Hf5MoRu4 in P4/mmm, (110) surface, 9.1 Å film
functional: DFT-r2SCAN
surface energy: 2.54 J/m2